Computed values

Lu$_{2}$HBr$_{2}$ [R$\bar{3}$m, No. 166]
functional: r2SCAN+rVV10
mass density: 7.67 g/cm³
energy relative to the most stable decomposition products: 130 meV/atom
atomization energy per atom: 4.13 eV per atom
Fermi-level density of states: 0.65 per eV per atom